When RhPt$_2$Cu$_5$ (I4/mmm) is calculated with AM05, the calculated band gap is 0.00 eV.
We ran HSE06+D3 on a two-dimensional (2D) nanosheet of BiTe$_2$Br$_4$ (P$\bar{1}$) (1L) and found that its calculated band gap is 1.60 eV.
When Cs$_2$LiAgBrCl$_3$ (Pmm2) is calculated with M11, the calculated band gap is 8.49 eV.
We ran HSE06 hybrid DFT on Cu2FeSiSe4 (Fmm2) (remark: not the ground state) and found that its calculated band gap is 1.59 eV.